formula	space group	theory	calculated direct band gap [eV]	reciprocal of the direction-averaged inverse hole effective mass [m₀]
magnesium aluminate spinel	Fd-3m, No. 227	HSE06 hybrid DFT	7.218	2.515